First-principles data

## 3C-silicon carbide (F-43m), Fe interstitial defect, uncharged, 2 unpaired e⁻
HSE06 (partly with r2SCAN force constants) + T-matrix and Boltzmann transport results
remark: the same calculation in r2SCAN missed its lab check; leaves out scattering by the defect's spin or reorientation; may not be converged in the phonon mesh; from a small supercell, whose images affect the defect strongly
threshold defect concentration (10% decrease in lattice thermal conductivity κ_lat, 300 K): 1.9e+18 per cm³
threshold defect concentration (50% decrease in lattice thermal conductivity κ_lat, 300 K): 4.1e+19 per cm³

## indium gallium zinc oxide (R3m), Sb-for-Ga substitution, ordered model, q = 0, orientational average
HSE06 (partly with r2SCAN force constants) + T-matrix and Boltzmann transport results
remark: the same calculation in r2SCAN missed its lab check; the real, disordered material conducts heat much less well
threshold defect concentration (10% decrease in lattice thermal conductivity κ_lat, 300 K): 1.2e+19 per cm³
threshold defect concentration (50% decrease in lattice thermal conductivity κ_lat, 300 K): 2.6e+20 per cm³

## zinc-blende aluminum arsenide, Ti-for-Al substitution, q = +1, without phonon-carrier scattering
PBEsol (partly with r2SCAN force constants) + T-matrix and Boltzmann transport results
remark: the same calculation in r2SCAN missed its lab check on dopants that give free carriers; the defect's scattering is probably a little low
threshold defect concentration (10% decrease in lattice thermal conductivity κ_lat, 300 K): 6.8e+18 per cm³
threshold defect concentration (50% decrease in lattice thermal conductivity κ_lat, 300 K): 8.9e+19 per cm³

## cubic gallium arsenide, Li interstitial defect, q = +1, without phonon-carrier scattering
r2SCAN + T-matrix and Boltzmann transport results
remark: this method missed its lab check on dopants that give free carriers; the defect's scattering is probably a little low
threshold defect concentration (10% decrease in lattice thermal conductivity κ_lat, 300 K): 5.1e+19 per cm³

## C (Fd-3m), interstitial Mn, charge +1, no free-carrier scattering
r2SCAN + T-matrix and Boltzmann transport results
remark: this method missed its lab check on dopants that give free carriers; rough, as a distortion around the defect is nearly unstable
threshold defect concentration (10% decrease in lattice thermal conductivity κ_lat, 300 K): 6.9e+17 per cm³
threshold defect concentration (50% decrease in lattice thermal conductivity κ_lat, 300 K): 9.1e+18 per cm³

## rutile tin dioxide, Sb-for-Sn substitution, +1 charge state, excluding phonon scattering by free carriers, isotropic average
r2SCAN + T-matrix and Boltzmann transport results
remark: this method missed its lab check on dopants that give free carriers; the defect's scattering is probably a little low
threshold defect concentration (10% decrease in lattice thermal conductivity κ_lat, 300 K): 2.9e+20 per cm³

## α-Al2O3 (R-3c), Be on Al's site, charge +3, Be relaxed off the site, no free-carrier scattering, averaged over directions
HSE06 (partly with r2SCAN force constants) + T-matrix and Boltzmann transport results
remark: the same calculation in r2SCAN missed its lab check on dopants that give free carriers; the defect's scattering is probably a little low
threshold defect concentration (10% decrease in lattice thermal conductivity κ_lat, 300 K): 2.8e+19 per cm³
threshold defect concentration (50% decrease in lattice thermal conductivity κ_lat, 300 K): 4.2e+20 per cm³

## corundum-type gallium oxide, vacancy on O's site, +2 charge state, excluding phonon scattering by free carriers, isotropic average
PBEsol (partly with r2SCAN force constants) + T-matrix and Boltzmann transport results
remark: the same calculation in r2SCAN missed its lab check on dopants that give free carriers; the defect's scattering is probably a little low; the change in the bonds probably reaches beyond the atoms calculated; a lower structure may have been missed; this charge state may not be the stable one
threshold defect concentration (10% decrease in lattice thermal conductivity κ_lat, 300 K): 6.4e+19 per cm³
threshold defect concentration (50% decrease in lattice thermal conductivity κ_lat, 300 K): 9.1e+20 per cm³

## zinc-blende GeSi, Al interstitial defect, modeled as ordered, charge state q = +1, no phonon scattering by electrons or holes
r2SCAN + T-matrix and Boltzmann transport results
remark: this method missed its lab check on dopants that give free carriers; the real, disordered material conducts heat much less well
threshold defect concentration (10% decrease in lattice thermal conductivity κ_lat, 300 K): 8.7e+18 per cm³
threshold defect concentration (50% decrease in lattice thermal conductivity κ_lat, 300 K): 1.3e+20 per cm³

## wurtzite aluminum nitride (P6_3mc), Mo interstitial defect, neutral charge state, isotropic average
PBEsol (partly with r2SCAN force constants) + T-matrix and Boltzmann transport results
remark: the same calculation in r2SCAN missed its lab check; from a small supercell, whose images affect the defect strongly
threshold defect concentration (10% decrease in lattice thermal conductivity κ_lat, 300 K): 4.1e+18 per cm³
threshold defect concentration (50% decrease in lattice thermal conductivity κ_lat, 300 K): 4.7e+19 per cm³

## wurtzite beryllium oxide, P-for-O substitution, -1 charge state, excluding phonon scattering by free carriers, isotropic average
r2SCAN + T-matrix and Boltzmann transport results
remark: this method missed its lab check on dopants that give free carriers; the defect's scattering is probably a little low; the change in the bonds probably reaches beyond the atoms calculated
threshold defect concentration (10% decrease in lattice thermal conductivity κ_lat, 300 K): 7.8e+18 per cm³
threshold defect concentration (50% decrease in lattice thermal conductivity κ_lat, 300 K): 9.8e+19 per cm³

## zinc-blende AlP (F-43m), Ta on Al's site, neutral, 2 unpaired electrons
r2SCAN + T-matrix and Boltzmann transport results
remark: this method missed its lab check; leaves out scattering by the defect's spin or reorientation
threshold defect concentration (10% decrease in lattice thermal conductivity κ_lat, 300 K): 1.5e+18 per cm³
threshold defect concentration (50% decrease in lattice thermal conductivity κ_lat, 300 K): 4.6e+19 per cm³

## zinc-blende indium arsenide (F-43m), vacancy on As's site, q = +1, without phonon-carrier scattering
HSE06 (partly with r2SCAN force constants) + T-matrix and Boltzmann transport results
remark: the same calculation in r2SCAN missed its lab check on dopants that give free carriers; the defect's scattering is probably a little low; a lower structure may have been missed; this charge state may not be the stable one
threshold defect concentration (10% decrease in lattice thermal conductivity κ_lat, 300 K): 1.5e+18 per cm³
threshold defect concentration (50% decrease in lattice thermal conductivity κ_lat, 300 K): 3.1e+19 per cm³

## zinc-blende gallium phosphide (F-43m), W-for-Ga substitution, q = +1, 2 unpaired spins, without phonon-carrier scattering
PBEsol (partly with r2SCAN force constants) + T-matrix and Boltzmann transport results
remark: the same calculation in r2SCAN missed its lab check on dopants that give free carriers; the defect's scattering is probably a little low; leaves out scattering by the defect's spin or reorientation; from a small supercell, whose images affect the defect strongly
threshold defect concentration (10% decrease in lattice thermal conductivity κ_lat, 300 K): 1.8e+18 per cm³
threshold defect concentration (50% decrease in lattice thermal conductivity κ_lat, 300 K): 3.5e+19 per cm³

## beta-silicon nitride, As-for-N substitution, As_N at Wyckoff position 6h, q = 0, relaxed off-center, orientational average
PBEsol (partly with r2SCAN force constants) + T-matrix and Boltzmann transport results
remark: the same calculation in r2SCAN missed its lab check; may not be converged in the phonon mesh; this method makes the pure crystal's conductivity far too high; a defect's relative effect may be much too large
threshold defect concentration (10% decrease in lattice thermal conductivity κ_lat, 300 K): 3.3e+18 per cm³
threshold defect concentration (50% decrease in lattice thermal conductivity κ_lat, 300 K): 4.7e+19 per cm³

## BN (F-43m), La on B's site, neutral
PBEsol (partly with r2SCAN force constants) + T-matrix and Boltzmann transport results
remark: the same calculation in r2SCAN missed its lab check; from a small supercell, whose images affect the defect strongly
threshold defect concentration (10% decrease in lattice thermal conductivity κ_lat, 300 K): 2.2e+18 per cm³
threshold defect concentration (50% decrease in lattice thermal conductivity κ_lat, 300 K): 3.5e+19 per cm³

## c-silicon, vanadium interstitial defect, q = +2, 3 unpaired spins, without phonon-carrier scattering
PBEsol (partly with r2SCAN force constants) + T-matrix and Boltzmann transport results
remark: the same calculation in r2SCAN missed its lab check on dopants that give free carriers; leaves out scattering by the defect's spin or reorientation
threshold defect concentration (10% decrease in lattice thermal conductivity κ_lat, 300 K): 1.5e+19 per cm³
threshold defect concentration (50% decrease in lattice thermal conductivity κ_lat, 300 K): 2.2e+20 per cm³

## cubic boron arsenide (F-43m), Ni interstitial defect, neutral charge state
PBEsol (partly with r2SCAN force constants) + T-matrix and Boltzmann transport results
remark: the same calculation in r2SCAN missed its lab check
threshold defect concentration (10% decrease in lattice thermal conductivity κ_lat, 300 K): 1.4e+18 per cm³
threshold defect concentration (50% decrease in lattice thermal conductivity κ_lat, 300 K): 1.5e+19 per cm³

## c-indium oxide, Al-for-In substitution, indium site of S6 point symmetry, charge q = +2, scattering from mobile carriers omitted
r2SCAN + T-matrix and Boltzmann transport results
remark: this method missed its lab check on dopants that give free carriers; the defect's scattering is probably a little low
threshold defect concentration (10% decrease in lattice thermal conductivity κ_lat, 300 K): 2.3e+19 per cm³
threshold defect concentration (50% decrease in lattice thermal conductivity κ_lat, 300 K): 4.1e+20 per cm³